Computed values

Compound	Symmetry	System	Method	Remark	Energy of substitution [eV]
trigonal LaPdGa	P31m	substitutional indium impurity at the gallium site (InGa), on 1 of 9 sublattice sites	DFT-PBEsol	-	0.18
tetragonal FePt2Ni	P4/mmm	substitutional iridium impurity at the nickel site (IrNi), on 1 of 8 sublattice sites	DFT-PBEsol	-	0.54
majindeite (Mg2Mo3O8)	-	substitutional bismuth impurity at the magnesium site (BiMg) (6-fold site), on 1 of 4 sublattice sites	DFT-PBEsol	doubtful: this method may have relaxed the cell to another structure than the given one	3.97
trigonal HfB2	P-3m1	substitutional magnesium impurity at the hafnium site (MgHf), on 1 of 18 sublattice sites	DFT-PBEsol	-	2.99
ω-Ti	-	substitutional rhenium impurity (ReTi) (11-fold site), on 1 of 36 sublattice sites	DFT-PBEsol	-	-0.27
Ga5AlSb6	Pmm2	In substituting for Al, 1 in 4	DFT-PBEsol	-	0.17
orthorhombic BaAu2GaAl	Cmme	substitutional cadmium impurity at the gold site (CdAu) (4-fold site), on 1 of 12 sublattice sites	rMS-RPBEl	doubtful: it includes the strain energy of another functional's geometry	0.98
monoclinic Ga2Al4P5As	Cm	substitutional lead impurity at the aluminum site (PbAl) (site 3 of 4), on 1 of 12 sublattice sites	DFT-PBEsol	-	2.45
Ga8PAs7	I-42m	Ge substituting for Ga (next to 3 As and 1 P), 1 in 16	DFT-PBEsol	doubtful	1.24
SrLa2ZrO6	R3	Ti substituting for Zr, 1 in 4	MS1	doubtful: it includes the strain energy of another functional's geometry	1.22
orthorhombic Ba2MgAu4Ge3	C222	substitutional indium impurity at the germanium site (InGe) (5-fold site), on 1 of 9 sublattice sites	optB88-vdW	doubtful: it includes the strain energy of another functional's geometry	-0.13
Zr5Te4	I4/m	Y substituting for Zr (12-fold site), 1 in 15	DFT-HSE06	-	0.57